Computed values

* Sc2RhIr11Sn2B2 [P4mm], (001) surface: r2SCAN surface energy 1.98 J/m²
* scheelite-type ScVO<sub>4</sub> [I4<sub>1</sub>/a], (1 1 4) facet: r2SCAN surface energy 0.93 J/m²
* Sr3VO6 [Cmc21], (021) surface: r2SCAN (remark: may be polar) surface energy 0.64 J/m²
* V<sub>3</sub>CP [Pnma], (1 0 1) facet: r2SCAN surface energy 2.06 J/m²
* YCuS<sub>2</sub> [P3m1], (11-20) facet: r2SCAN surface energy 0.75 J/m²
* Fe<sub>6</sub>Ta<sub>4</sub>O<sub>19</sub> [P-31m], (10-11) facet: r2SCAN surface energy 0.78 J/m²
* Y<sub>2</sub>Fe<sub>3</sub>Ru [R-3m], (10-11) facet: r2SCAN surface energy 1.69 J/m²
* orthorhombic-II ZrO<sub>2</sub>, (0 0 1) facet: r2SCAN surface energy 1.16 J/m² [lab value: ZrO2 (monoclinic, P21/c): mean surface energy = 2.9 J/m² (surface enthalpy, hydrated surface, averaged over facets, calorimetry on nanoparticles)]
* CoCuGa<sub>2</sub> [Fm-3m], (1 1 1) facet: r2SCAN surface energy 1.03 J/m²
* Rh<sub>7</sub>IrAl<sub>8</sub> [Pm-3m], (2 1 1) facet: r2SCAN surface energy 2.32 J/m²
* ZrNb<sub>3</sub>Fe<sub>8</sub> [P-3m1], (0001) facet: r2SCAN surface energy 2.42 J/m²
* KC<sub>12</sub>(PF<sub>6</sub>) [P-1], (0 1 -1) facet: r2SCAN+rVV10 (remark: perhaps lowered by a distortion) surface energy 2.00 J/m²
* Sc<sub>4</sub>C<sub>3</sub> [I-43d], (1 0 0) facet, terminated at a different atomic plane: r2SCAN+rVV10 (remark: may be polar) surface energy 2.34 J/m²
* MnFeC [P63mc], (20-21) surface, no spin: PBEsol surface energy 3.40 J/m²
* Ti2Mn3Al [P63/mmc], (10-12) surface: r2SCAN surface energy 2.10 J/m²
* Mn<sub>4</sub>AlGe [Amm2], (1 1 3) facet: r2SCAN surface energy 1.38 J/m²